GGA-PBEsol run on O2 Ti1 [No. 5] finished: a = 8.643 angstrom, unit-cell parameter b = 13.57 angstrom, cell parameter along the c axis = 5.527 angstrom
GGA-PBEsol run on Ta2W3 [Fmmm], (010) surface, 6.8 Å film finished: γ_surf = 3.27 J/m^2